La3LuAl4O12 in Im-3m / r2SCAN meta-GGA (remark: doubtful: the cell and its end members may not have kept one structure) / energy of mixing ΔE<sub>mix</sub> (reference states: LaAlO<sub>3</sub> and LuAlO<sub>3</sub>, both in space group Pm-3m) 6.838 meV per atom